GaNi$_{2}$Sc$_{3}$ (110) (P4/mmm), 6.7-Å-thick slab by PBEsol -> calculated bandgap energy 0.00 eV